Computed values

Q: What does PBEsol+D3 give for SnZn3S2Se2 [Cmm2]?
A: The computed VBM–CBM gap is 0.28 eV.